Q: What does r2SCAN on HSE06 geometries give for a silicon-on-boron substitution neighboring a beryllium-on-boron substitution in hexagonal boron nitride (q = +1, S = 1/2, approximately C1 symmetry, experimental lattice)?
A: The total net spin on boron atoms is -0.07 electrons, the total net spin on beryllium atoms is 0.00 electrons, the total net spin on nitrogen atoms is 1.08 electrons and the total net spin on silicon atoms is 0.00 electrons.